Simulation summary

transition-state theory on rev-vdW-DF2//r2SCAN+rVV10 (no better than guessing on published processes) run on bare Mo(110) versus amorphous SiO2 with 4.1 OH per nm², initial uptake of bis(ethylbenzene)molybdenum after the inhibitor 3-hexyne (100 Pa; a full layer wherever it stays), precursor at 10 Pa (remark: this method missed its lab check on sticking probabilities; first steps on ideal surfaces, not a film's selectivity; one patch of a glass that a learned potential made; the limits are for a further step that takes 1 s or no time; the slab has a lower form; this approach missed its lab check on selectivity; uptake on Mo(110) is rough; uptake on SiO2 is rough) finished: lower bound on log10 of the ratio of uptake rates, Mo(110) to SiO2, at 150 °C = -14.5, lower bound on log10 of the ratio of uptake rates, Mo(110) to SiO2, at 250 °C = -11.8, lower bound on log10 of the ratio of uptake rates, Mo(110) to SiO2, at 350 °C = -10.0, upper bound on log10 of the uptake-rate ratio, Mo(110) to SiO2, at 150 °C = -12.2, upper bound on log10 of the uptake-rate ratio, Mo(110) to SiO2, at 250 °C = -7.3, upper bound on log10 of the uptake-rate ratio, Mo(110) to SiO2, at 350 °C = -3.9